Task: estimate the HSE06 result for Ta$_{3}$NbAs$_{4}$S$_{4}$ in Pm, No. 6.
Answer: average DOS within approximately ±0.4 eV of the Fermi level 0.445 states/eV per atom

Q: What does TPSS give for BaSrIr$_{2}$Ge$_{6}$ in Amm2, No. 38?
A: The average DOS within approximately ±0.4 eV of the Fermi level is 0.382 states/eV per atom.

Q: What does rMS-RPBEl give for HfIr in Cmmm, No. 65?
A: The average DOS within approximately ±0.4 eV of the Fermi level is 0.587 states/eV per atom.

Q: What does HSE06 give for VIr$_{2}$Rh in P4/mmm, No. 123?
A: The average DOS within approximately ±0.4 eV of the Fermi level is 0.372 states/eV per atom, the maximum zone-centre phonon frequency ω$_{max}$ of the modelled cell is 273.0 cm^-1 and the enthalpy of mixing ΔH$_{mix}$ from the Pm$\bar{3}$m end members VIr$_{3}$ and VRh$_{3}$ is -7.650 meV atom⁻¹.